Simulation summary

We ran PET-OMat-S (machine-learned potential) on HfO<sub>8</sub>Ti<sub>3</sub> [Immm] (+0.75% biaxial strain parallel to (001)) and found that its strain energy E<sub>s</sub> is 2.227 meV atom⁻¹ and its mean in-plane stress σ<sub>∥</sub> (positive = tensile) is 4.177 GPa.